DFT results

Compound & Space group & System & Method & Remark & Result \\
\hline
Mg3Cd3SeTe5 & #156 & - & LDA & doubtful: it includes the strain energy of another functional's geometry & ΔE_f -0.61 eV/atom \\
BaCaYPO6 & F-43m & - & PBE & without LO-TO splitting & maximum zone-center phonon frequency (no LO-TO splitting) 777 cm⁻¹ \\
CsGe3P3 & Pmc21 & - & LDA & - & ΔE_f -0.21 eV/atom \\
Pt7NiGeSi7 & #6 & +1.2% [010] uniaxial strain & PBE & - & lattice parameter a 8.182 angstrom; lattice parameter b 3.649 angstrom; c 8.187 angstrom; mass density 11.53 g/cc; mean nearest-neighbour (NN) spacing 2.413 angstrom; shortest bond length from Si to its first coordination sphere 2.365 angstrom \\